When Si on Zr's site next to a vacancy of O in monoclinic ZrO2 [P21/c] (charge +2, on the O site with 4 Zr at 2.15 to 2.27 Å and the O site with 3 Zr at 2.05 to 2.16 Å, atom: Zr with 6 O at 2.02 to 2.24 Å, 2.2 Å from the defect) is calculated with PBEsol ΔSCF on r2SCAN geometries (remark: such values missed their lab check, which had only other elements), the Zr 3d XPS chemical shift relative to the defect-free host is 0.60 eV.